{"compound": "Cu", "space_group": "Fm-3m", "system": "(111) surface, 10.3 Å film", "lab value": "Cu (Fm-3m): mean surface energy = 1.78 J/m²", "method": "PBEsol", "surface energy [J/m²]": 1.66}
{"compound": "HgSnN2", "space_group": "P3m1", "system": "(11-20) surface, 5.3 Å film", "method": "LDA", "CBM depth below vacuum [eV]": 5.39}
{"compound": "Suzuki-type Na6CdCl8", "system": "neutral Na interstitial, 30-atom cell", "method": "PBE", "remark": "doubtful", "total spin magnetic moment of the cell [Bohr magnetons]": 0.112, "largest single-site spin moment (m_max) [Bohr magnetons]": 0.039}
{"compound": "indium antimonide (InSb)", "system": "thin (110)-oriented layer, about 9 Å thick, with P for the outermost Sb", "method": "PBEsol", "calculated Eg [eV]": 0.51}
{"compound": "Si3CGe2", "space_group": "I-4m2", "system": "(100) surface, 7.2 Å film", "method": "MACE-MPA-0 (machine-learned potential)", "surface energy [J/m²]": 0.86}
{"compound": "IrCo2Ni", "space_group": "Pmmm", "system": "(110) surface, 6.3 Å film", "method": "r2SCAN", "remark": "not the ground state; doubtful: it includes the strain energy of another functional's geometry", "surface energy [J/m²]": 2.07}
{"compound": "TiGeO4", "space_group": "Cmmm", "system": "(010) face, 6.4 Å film", "method": "PBE0", "VBM depth below vacuum [eV]": 9.50}
{"compound": "GST124 (GeSb2Te4)", "space_group": "R3m", "system": "2D sheet, 2 layers", "method": "HSE06", "remark": "doubtful: the gap is so narrow that the bands may be crossed or inverted", "calculated Eg [eV]": 0.07}
{"compound": "GaAlN2", "space_group": "P3m1", "method": "HSE06", "calculated maximum bandgap in the neighbourhood of the Fermi energy [eV]": 4.111, "calculated E_LUMO − E_HOMO [eV]": 4.111}
{"compound": "InAu2Bi", "space_group": "P-6m2", "system": "(11-20) surface, 6.6 Å film", "method": "r2SCAN", "workfunction [eV]": 4.40}
{"compound": "BiSb3SeTe5", "space_group": "P1", "method": "PBE+D3(BJ)", "volume per atom [Å³/atom]": 31.0}
{"compound": "ferroelectric lithium tantalate", "system": "(11-20) face, 7.7 Å film", "method": "PBE0@PBE", "VBM depth below vacuum [eV]": 8.58}
{"compound": "boron phosphide (BP)", "space_group": "P6_3/mmc", "system": "Si substitutional on P, 1 in 18", "method": "SevenNet-l3i5 (machine-learned potential)", "remark": "doubtful: it includes the strain energy of another functional's geometry", "substitution energy [eV]": 1.81}
{"compound": "TiWAl4", "space_group": "Amm2", "system": "(010) face, 5.7 Å film", "method": "PBEsol", "workfunction [eV]": 4.35}
{"compound": "indium fluoride (InF3)", "space_group": "R-3c", "system": "(11-20) face, 8.1 Å film", "lab value": "bulk InF3 (R-3c): band gap = 8.2 eV", "method": "PBEsol", "calculated smallest valence-to-conduction band gap at the same k-point [eV]": 3.119}
{"compound": "bismuth telluride (Bi2Te3)", "space_group": "R-3m", "system": "2D sheet, 3 layers", "lab value": "Bi2Te3 (R-3m): ionisation energy = 5.3 eV (photoemission threshold)", "method": "PBE+D3(BJ)", "VBM depth below vacuum [eV]": 4.92}
{"compound": "PtNi6", "space_group": "C2/m", "system": "(100) face, 5.0 Å film", "method": "PBEsol", "surface energy [J/m²]": 2.71}
{"compound": "SrHfNb2O8", "space_group": "Cm", "method": "PBEsol", "volume per atom [Å³/atom]": 13.3}
{"compound": "TaW3Si8", "space_group": "Pmmm", "system": "neutral Si vacancy (next to 5 Si, 2 Ta and 3 W), 24-atom cell", "method": "PBE", "electronic density of states near the Fermi level (within about 0.4 eV) [states/eV per atom]": 0.355}
{"compound": "strontium titanate (SrTiO3)", "space_group": "Amm2", "system": "neutral O vacancy (5-fold site), 30-atom cell", "method": "PBE", "remark": "doubtful", "total spin magnetic moment of the cell [Bohr magnetons]": 0.224, "largest single-site spin moment (m_max) [Bohr magnetons]": 0.043}
{"compound": "Ta5NbO15", "space_group": "P1", "method": "PBE", "hole effective mass mh* harmonically averaged over directions [m0]": 2.153}
{"compound": "SnGe3Se3Te", "space_group": "Pm", "system": "neutral Sn vacancy, 32-atom cell, from the pure elements", "method": "PET-OMAD-S (machine-learned potential)", "remark": "doubtful: it includes the strain energy of another functional's geometry", "defect formation energy [eV]": 1.38}
{"compound": "alpha-SnO", "space_group": "P4/nmm", "system": "Cu substituting for Sn, under -0.75% of biaxial strain in the (001) plane, 1 in 16", "method": "r2SCAN", "electronic density of states near the Fermi level (within about 0.4 eV) [states/eV per atom]": 0.091, "near-EF spin polarization [%]": -45.08, "total spin magnetic moment of the cell [Bohr magnetons]": 0.908, "largest single-site spin moment (m_max) [Bohr magnetons]": 0.585}
{"compound": "HfZrC2", "space_group": "R-3m", "method": "r2SCAN+D3(BJ)+SOC", "remark": "doubtful", "electronic density of states near the Fermi level (within about 0.4 eV) [states/eV per atom]": 0.118}